monoclinic HfO2, silicon at the hafnium position complexed with titanium at the hafnium position, charge +1, spin 1/2, about C1 symmetry, nucleus: O with 3 Hf at 2.04 to 2.14 Å, 4.8 Å from the atom with the most spin by HSE06 (remark: a lower, rearranged state exists) -> local p-channel spin population (PAW-sphere projection) 0.022 electrons